Calculated properties

Na2CdH4 (Fddd), element: H; PBE; energy above hull (E_hull) of the H-free host framework -3 meV/atom